Simulation summary

An ultrathin sheet of V2PAsS6 (space group #8) (2-layer-thick film) was studied in PBE+D3(BJ), where its cleaving energy equals 0.41 J/m2. An ultrathin sheet of TiMo3Te8 (space group #6) (thickness 1 layer) was studied in PBE+D3(BJ), where its cleaving energy equals 0.70 J/m2.